r2SCAN predicts that IrHfAs (No. 216) (in the unit cell of TiIrAs) has an average nearest-neighbor distance of 2.557 Å and a ⟨d⟩ from the Hf site to its 4 NNs of 2.557 Å.
HSE06 predicts that Hf₂SnSiO₈ (No. 10) (in the unit cell of SnGe₂SiO₈) has an average nearest-neighbor distance of 1.869 Å and a ⟨d⟩ from the Hf site to its 6 NNs of 1.995 Å.